First-principles data

Q: What does PBE0-D3(BJ)//ωB97X-D3(BJ) give for gaseous As(NEt2)2(OH) (name: bis(diethylamino)(hydroxy)arsine) (remark: not checked against measurements)?
A: The vertical ionization energy is 7.42 eV and the adiabatic ionization energy is 7.01 eV.

Q: What does r2SCAN-D4//ωB97X-D3(BJ) give for gaseous AsH(OiPr)2 (name: diisopropoxyarsine) (remark: not checked against measurements)?
A: The vertical ionization energy is 9.05 eV, the adiabatic ionization energy is 8.27 eV, the adiabatic electron affinity is 0.26 eV and the anion vertical detachment energy is 2.05 eV.

Task: estimate the B2GP-PLYP-D3(BJ)//ωB97X-D3(BJ) result for gaseous LaCl2(OSiMe3) (name: dichloro(trimethylsiloxo)lanthanum) (remark: not checked against measurements).
Answer: vertical ionization energy 10.09 eV, adiabatic ionization energy 8.91 eV, vertical electron affinity 1.06 eV, adiabatic electron affinity 1.18 eV and anion vertical detachment energy 1.33 eV

Q: What does r2SCAN-D4//ωB97X-D3(BJ) give for gaseous Pt(CO)2(PMe3) (name: dicarbonyl(trimethylphosphine)platinum) (remark: not checked against measurements)?
A: The vertical ionization energy is 7.69 eV, the adiabatic ionization energy is 6.96 eV, the vertical electron affinity is 0.55 eV, the adiabatic electron affinity is 0.79 eV and the anion vertical detachment energy is 0.85 eV.

Q: What does CCSD(T)//ωB97X-D3(BJ) give for gaseous Hf(MeCp)Me (name: methyl(methylcyclopentadienyl)hafnium) (remark: not checked against measurements)?
A: The vertical ionization energy is 6.30 eV, the adiabatic ionization energy is 5.97 eV, the vertical electron affinity is 0.51 eV, the adiabatic electron affinity is 0.57 eV and the anion vertical detachment energy is 0.57 eV.

Task: estimate the CCSD(T)//ωB97X-D3(BJ) result for gaseous ZnCl(NC4H8) (name: chloro(pyrrolidino)zinc) (remark: not checked against measurements).
Answer: vertical ionization energy 8.09 eV, adiabatic ionization energy 7.69 eV, adiabatic electron affinity 0.54 eV and anion vertical detachment energy 1.82 eV

Q: What does ωB97M-V//ωB97X-D3(BJ) give for gaseous Ni(Me-amd)2 (name: bis(N,N'-dimethylacetamidinato)nickel) (remark: not checked against measurements; far from the other functionals)?
A: The vertical ionization energy is 6.73 eV.

Q: What does B2GP-PLYP-D3(BJ)//ωB97X-D3(BJ) give for gaseous MoCl5(NiPr2) (name: pentachloro(diisopropylamido)molybdenum) (remark: not checked against measurements)?
A: The vertical ionization energy is 8.09 eV, the vertical electron affinity is 3.35 eV, the adiabatic electron affinity is 4.32 eV and the anion vertical detachment energy is 4.63 eV.

Task: estimate the CCSD(T)//ωB97X-D3(BJ) result for gaseous YCl2(OSiMe3) (name: dichloro(trimethylsiloxo)yttrium) (remark: not checked against measurements).
Answer: vertical ionization energy 10.39 eV, adiabatic ionization energy 9.29 eV and vertical electron affinity 1.07 eV

Q: What does ωB97M-V//ωB97X-D3(BJ) give for gaseous RuH(hfac)(CO)2 (name: dicarbonyl(hexafluoroacetylacetonato)hydridoruthenium) (remark: not checked against measurements)?
A: The vertical ionization energy is 9.43 eV, the adiabatic ionization energy is 8.94 eV, the vertical electron affinity is 1.36 eV, the adiabatic electron affinity is 1.83 eV and the anion vertical detachment energy is 2.25 eV.

Q: What does CCSD(T)//ωB97X-D3(BJ) give for gaseous RhCp(OH2) (name: aqua(cyclopentadienyl)rhodium) (remark: not checked against measurements)?
A: The vertical ionization energy is 6.09 eV, the adiabatic ionization energy is 5.77 eV, the vertical electron affinity is 0.23 eV, the adiabatic electron affinity (the anion is in loosely held pieces) is 0.51 eV and the anion vertical detachment energy (the anion is in loosely held pieces) is 1.15 eV.

Q: What does r2SCAN-D4//ωB97X-D3(BJ) give for gaseous Mn(EtCp)(OH) (name: (ethylcyclopentadienyl)(hydroxo)manganese) (remark: not checked against measurements)?
A: The vertical ionization energy is 7.34 eV, the adiabatic ionization energy is 7.01 eV, the vertical electron affinity is 0.11 eV, the adiabatic electron affinity is 0.33 eV and the anion vertical detachment energy is 0.56 eV.

Task: estimate the B2GP-PLYP-D3(BJ)//ωB97X-D3(BJ) result for gaseous Sb(NHMe)3 (name: tris(methylamido)antimony) (remark: not checked against measurements).
Answer: vertical ionization energy 8.07 eV and adiabatic ionization energy 7.51 eV

Q: What does ωB97M-V//ωB97X-D3(BJ) give for gaseous SnCl3(hfac) (name: trichloro(hexafluoroacetylacetonato)tin) (remark: not checked against measurements)?
A: The vertical ionization energy is 10.67 eV, the adiabatic ionization energy is 9.90 eV, the vertical electron affinity is 2.13 eV, the adiabatic electron affinity is 2.87 eV and the anion vertical detachment energy is 3.49 eV.

Q: What does B2GP-PLYP-D3(BJ)//ωB97X-D3(BJ) give for gaseous Te(NH2)(OtBu) (name: amido(tert-butoxo)tellurium) (remark: not checked against measurements)?
A: The vertical ionization energy is 7.91 eV, the adiabatic ionization energy is 7.51 eV, the adiabatic electron affinity is 0.66 eV and the anion vertical detachment energy is 2.28 eV.

Task: estimate the r2SCAN-D4//ωB97X-D3(BJ) result for gaseous BCl2(hmds) (name: (bis(trimethylsilyl)amino)dichloroborane) (remark: this method's mean absolute error is over its lab check's limit).
Answer: vertical ionization energy 8.75 eV

Q: What does ωB97M-V//ωB97X-D3(BJ) give for gaseous Si(OMe)3(dmp) (name: (3-dimethylaminopropyl)trimethoxysilane) (remark: not checked against measurements)?
A: The vertical ionization energy is 8.05 eV and the adiabatic ionization energy is 7.19 eV.

Q: What does B2GP-PLYP-D3(BJ)//ωB97X-D3(BJ) give for gaseous La(NH2)(OEt)2 (name: amidodiethoxolanthanum) (remark: not checked against measurements)?
A: The vertical ionization energy is 8.32 eV, the adiabatic ionization energy is 7.40 eV, the vertical electron affinity is 0.28 eV, the adiabatic electron affinity is 0.39 eV and the anion vertical detachment energy is 0.50 eV.

Q: What does ωB97M-V//ωB97X-D3(BJ) give for gaseous ZrCl3(dmae) (name: trichloro(2-dimethylaminoethoxo)zirconium) (remark: not checked against measurements)?
A: The vertical ionization energy is 10.40 eV, the adiabatic ionization energy (the cation is rearranged) is 8.42 eV, the vertical electron affinity is 0.30 eV, the adiabatic electron affinity is 0.89 eV and the anion vertical detachment energy is 1.37 eV.

Q: What does CCSD(T)//ωB97X-D3(BJ) give for gaseous PMe2(SiMe3) (name: dimethyl(trimethylsilyl)phosphine) (remark: not checked against measurements)?
A: The vertical ionization energy is 8.11 eV and the adiabatic ionization energy is 7.37 eV.

Task: estimate the r2SCAN-D4//ωB97X-D3(BJ) result for gaseous WO2(NEt2)2 (name: bis(diethylamido)dioxotungsten) (remark: not checked against measurements).
Answer: vertical ionization energy 7.68 eV, adiabatic ionization energy 7.57 eV, adiabatic electron affinity 0.39 eV and anion vertical detachment energy 1.36 eV

Task: estimate the ωB97M-V//ωB97X-D3(BJ) result for gaseous W(vtms)(CO)4 (name: tetracarbonyl(vinyltrimethylsilane)tungsten) (remark: not checked against measurements).
Answer: vertical ionization energy 7.29 eV, adiabatic ionization energy (the cation is rearranged) 7.01 eV, vertical electron affinity 0.35 eV, adiabatic electron affinity (the anion is rearranged) 1.50 eV and anion vertical detachment energy (the anion is rearranged) 2.30 eV

Q: What does CCSD(T)//ωB97X-D3(BJ) give for gaseous Mo(MeCp)(NO) (name: (methylcyclopentadienyl)(nitrosyl)molybdenum) (remark: not checked against measurements; a ground state's spin is unsure; spin-contaminated)?
A: The vertical ionization energy is 6.58 eV, the adiabatic ionization energy is 6.33 eV, the vertical electron affinity is 1.19 eV and the adiabatic electron affinity is 1.39 eV.

Q: What does CCSD(T)//ωB97X-D3(BJ) give for gaseous Sc(iPr)Cl2 (name: dichloro(isopropyl)scandium) (remark: not checked against measurements)?
A: The vertical ionization energy is 8.82 eV, the adiabatic ionization energy (the cation is rearranged) is 8.04 eV, the vertical electron affinity is 0.65 eV, the adiabatic electron affinity (the anion is rearranged) is 1.08 eV and the anion vertical detachment energy (the anion is rearranged) is 1.50 eV.

Q: What does CCSD(T)//ωB97X-D3(BJ) give for gaseous GeMe2(CF3) (name: dimethyl(trifluoromethyl)germanium) (remark: not checked against measurements)?
A: The vertical ionization energy is 8.35 eV, the adiabatic ionization energy is 7.30 eV, the vertical electron affinity is 1.34 eV, the adiabatic electron affinity is 2.11 eV and the anion vertical detachment energy is 2.72 eV.

Task: estimate the B2GP-PLYP-D3(BJ)//ωB97X-D3(BJ) result for gaseous ZrCl3(hfac) (name: trichloro(hexafluoroacetylacetonato)zirconium) (remark: not checked against measurements).
Answer: vertical ionization energy 10.85 eV, adiabatic ionization energy 10.15 eV, vertical electron affinity 2.28 eV, adiabatic electron affinity 3.00 eV and anion vertical detachment energy 3.59 eV

Q: What does B2GP-PLYP-D3(BJ)//ωB97X-D3(BJ) give for gaseous La(NMe2)3 (name: tris(dimethylamido)lanthanum) (remark: not checked against measurements)?
A: The vertical ionization energy is 7.15 eV, the adiabatic ionization energy is 6.50 eV, the vertical electron affinity is 0.20 eV, the adiabatic electron affinity is 0.37 eV and the anion vertical detachment energy is 0.46 eV.

Task: estimate the ωB97M-V//ωB97X-D3(BJ) result for gaseous MgCpPh (name: (cyclopentadienyl)(phenyl)magnesium) (remark: not checked against measurements).
Answer: vertical ionization energy 8.54 eV, adiabatic ionization energy 7.79 eV, adiabatic electron affinity 0.00 eV and anion vertical detachment energy 0.58 eV

Q: What does PBE0-D3(BJ)//ωB97X-D3(BJ) give for gaseous Pt(CO)2(thf) (name: dicarbonyl(tetrahydrofuran)platinum) (remark: not checked against measurements)?
A: The vertical ionization energy is 8.39 eV, the adiabatic ionization energy is 7.37 eV, the vertical electron affinity is 0.36 eV, the adiabatic electron affinity (the anion is in loosely held pieces) is 1.10 eV and the anion vertical detachment energy (the anion is in loosely held pieces) is 1.40 eV.

Task: estimate the r2SCAN-D4//ωB97X-D3(BJ) result for gaseous Si(OMe)3(Me-amd) (name: (N,N'-dimethylacetamidinato)trimethoxysilane) (remark: not checked against measurements).
Answer: vertical ionization energy 7.71 eV and adiabatic ionization energy 7.30 eV

Task: estimate the CCSD(T)//ωB97X-D3(BJ) result for gaseous Mo(NtBu)Cl (name: (tert-butylimido)chloromolybdenum) (remark: not checked against measurements; spin-contaminated).
Answer: vertical ionization energy 7.94 eV

Q: What does r2SCAN-D4//ωB97X-D3(BJ) give for gaseous NiBr2 (name: nickel dibromide) (remark: not checked against measurements; this method's vertical and adiabatic electronic energies are in an impossible order, so at least one is poor)?
A: The vertical ionization energy is 10.13 eV.